Computed values

ScSCl in Pmmn, two-dimensional (2D) nanosheet, 2 layers by TASK → calculated minimum direct band gap 3.171 eV
BaCaN4 in C2 by HSE06 → density of states within about 0.4 eV of the Fermi energy 0.368 states/eV per atom
IrPd$_{5}$(11-20) in P-6m2, 4.1 Å film by PBEsol → surface energy 2.1 J m⁻²
InGaSe$_{2}$ in Pmm2, two-dimensional (2D) nanosheet, 2 layers by r2SCAN → electron affinity 4.1 eV
CsPbTlBr$_{6}$ in P312 by HSEsol+SOC → calculated minimum direct band gap 2.374 eV
Lu$_{3}$Al$_{5}$O$_{12}$ in Ia-3d, hafnium-on-lutetium substitution (Hf$_{Lu}$), 1 in 12 by HSE06 (remark: doubtful: two programs disagree under PBEsol) → ΔE$_{sub}$ 2.5 eV
Sr$_{2}$RuZnO$_{6}$ in I4/m, neutral missing oxygen atom (V$_{O}$) (6-fold site), 40-atom cell, from the pure elements by MACE-MPA-0 (machine-learned potential) → E$_{f}$ 1.9 eV
Lu$_{2}$InF$_{7}$ in Cmmm by PBEsol → absorption edge at α = 10 μm⁻¹ 4.541 eV, R(589 nm) 7.392 %, n(589 nm) 1.747, 589 nm extinction coefficient 0.000, n(193 nm) 1.398, 193 nm extinction coefficient 0.436
OsBr$_{4}$ in Cmmm, iron-on-osmium substitution (Fe$_{Os}$), 1 in 6 by rev-vdW-DF2 (remark: doubtful: the moment doesn't fit the electron count, so bands are partly filled on this k-mesh) → total spin moment m$_{s}$ of the cell 1.787 μB, largest local magnetic moment (spin contribution) 3.166 μB
Ti$_{4}$NiZn(1 1 0) in P4/mmm, 4.2 Å film by PET-OMat-S (machine-learned potential) → surface energy 1.7 J m⁻²
Ba$_{2}$ScBiO$_{6}$ in Fm-3m by DSH → calculated largest eigenvalue gap in the neighborhood of the Fermi level 4.899 eV, calculated HOMO-LUMO gap 4.899 eV
Ag$_{4}$Cu(1 0 0) in P4/nmm, 8.6 Å film by PBEsol → surface energy 1.3 J m⁻²
LaPt$_{3}$Al$_{2}$ in P6/mmm, tin-on-aluminum substitution (Sn$_{Al}$), 1 in 12 by HSE06 → ΔE$_{sub}$ 1.4 eV
BaAg$_{2}$SnSe$_{3}$Te in P1 by HSE06 → calculated HOMO-LUMO gap 0.565 eV
Cu$_{3}$Nb$_{2}$O$_{8}$ in P-1, iridium-on-copper substitution (Ir$_{Cu}$) (site 1 of 2), 1 in 6 by r²SCAN+D3(BJ) (remark: not the ground state) → total spin moment m$_{s}$ of the cell 4 μB, largest local magnetic moment (spin contribution) 0.658 μB
TaRu$_{2}$Ge, slab cut parallel to the (100) plane, about 8 Å thick (on the ordered crystal's own axes), with Fe for the outermost Ru by r2SCAN → net spin moment 0.5 μB per atom
YMnCo$_{4}$ in F-43m, neutral missing yttrium atom (V$_{Y}$), 24-atom cell by optPBE-vdW (remark: doubtful) → total spin moment m$_{s}$ of the cell 38.94 μB
TiCu$_{3}$Te$_{3}$Se in R3m by r2SCAN → density of states within about 0.4 eV of the Fermi energy 0.631 states/eV per atom
Ti3In3Al2 in P-62m by PBEsol → density of states within about 0.2 eV of the Fermi energy 0.875 states/eV per atom, isotropic shear modulus μ (Hill approximation) 66.76 GPa, VRH Young's modulus 163.9 GPa, elastic tensor component C$_{11}$ 165.0 GPa, elastic tensor component C$_{12}$ 58.70 GPa, elastic tensor component C$_{13}$ 69.20 GPa
SrCa$_{3}$Pt in Pm-3m, neutral strontium antisite on the platinum site (Sr$_{Pt}$), 40-atom cell by r2SCAN → mean outward relaxation of the nearest neighbours around the defect 0.242 Å, maximum host-atom displacement 0.242 Å
TaPt$_{2}$SSe$_{5}$ in Cm, neutral missing selenium atom (V$_{Se}$) (site 1 of 5), 36-atom cell, from the pure elements by BEEF-vdW (remark: doubtful: it includes the strain energy of another functional's geometry) → E$_{f}$ -0.1 eV
Sn4Hg2Se2STe3 in Pm by SCAN+rVV10 → absorption edge at α = 10 μm⁻¹ 1.133 eV, R(589 nm) 50.84 %, n(589 nm) 3.695, 589 nm extinction coefficient 2.832, n(193 nm) 1.298, 193 nm extinction coefficient 1.731
Bi$_{2}$YInO$_{6}$ in Pc by r²SCAN-L → median energy of optical excitations 6.287 eV
ScAgSe2 in P-3m1, (10-10) surface, 13.4 Å film by MVS → electron affinity 4.5 eV
Pd2AgCu3 in P4/mmm, (101) surface, 11.4 Å film by TM → workfunction 4.6 eV
Hf2CrN3 in Immm, (001) surface, 4.6 Å film by r2SCAN → largest local magnetic moment (spin contribution) 2.549 μB
Pt$_{2}$GeSi$_{2}$(1 0 0) in P2$_{1}$/m, 11.9 Å film by HSE06 → workfunction 4.7 eV
TaNbSi$_{2}$P$_{2}$ in P4mm by r2SCAN → lattice constant a 3.426 Å, cell parameter along the c axis 7.734 Å
TaNbNi in Fmmm by PBEsol (remark: without LO-TO splitting) → highest phonon wavenumber at q = 0 (without LO–TO splitting) 333 cm⁻¹
Fe3C-type Pt$_{3}$Si(1 0 0), 13.8 Å film by r2SCAN → workfunction 5.0 eV
ZrCoSi(1 0 0) in Pnma, 6.4 Å film by r2SCAN → density of states within about 0.2 eV of the Fermi energy 0.684 states/eV per atom
SnGeSe$_{2}$ in P3m1, neutral germanium antisite on the tin site (Ge$_{Sn}$) (site 2 of 3), 36-atom cell, from the pure elements by PBEsol → E$_{f}$ 0.5 eV